First-principles data

r2SCAN gives a neutral Hf vacancy (VHf) in HfZrCSb (space group P-3m1, No. 164) (32-atom cell) an average outward displacement of the defect's nearest neighbors of 0.131 angstrom and a maximum host-atom displacement Δr_max of 0.131 angstrom.
r2SCAN+D3(BJ) gives a neutral Se vacancy (VSe) (site 7 of 7) in In4Ga4SSe7 (space group P1, No. 1) (32-atom cell) an average outward displacement of the defect's nearest neighbors of -0.139 angstrom and a maximum host-atom displacement Δr_max of 0.552 angstrom.
r2SCAN+D3(BJ) predicts that a neutral S vacancy (VS) (site 2 of 3) in ordered PtS0.75Te1.25 (space group P3m1, No. 156) (36-atom cell) has an average outward displacement of the defect's nearest neighbors of 0.072 angstrom and a maximum host-atom displacement Δr_max of 0.142 angstrom.
r2SCAN gives a neutral Ru-on-Co antisite (next to 9 Co and 3 Ru) in RuCo2Ni (space group P3m1) (36-atom cell) an average outward displacement of the defect's nearest neighbors of 0.029 angstrom and a maximum host-atom displacement Δr_max of 0.038 angstrom.
PBEsol predicts that a neutral Sn-on-Au antisite (next to 5 In and 3 Sb) in Au4In3Sn3Sb2 (space group Cm) (36-atom cell) has an average outward displacement of the defect's nearest neighbors of 0.144 angstrom and a maximum host-atom displacement Δr_max of 0.168 angstrom.
PBEsol predicts that a neutral Se vacancy (4-fold site) in Cr3Se4 (space group P-1) (28-atom cell) has an average outward displacement of the defect's nearest neighbors of 0.020 angstrom and a maximum host-atom displacement Δr_max of 0.118 angstrom.
r2SCAN gives a neutral W-on-Ge antisite (WGe) in WRuGe2 (space group Fm-3m, No. 225) (32-atom cell) an average outward displacement of the defect's nearest neighbors of 0.043 angstrom and a maximum host-atom displacement Δr_max of 0.061 angstrom.
r2SCAN gives a neutral Ge-on-Sc antisite (GeSc) (site 3 of 3) in Sc5GeSe5 (space group P-1, No. 2) (33-atom cell) an average outward displacement of the defect's nearest neighbors of 0.041 angstrom and a maximum host-atom displacement Δr_max of 0.103 angstrom.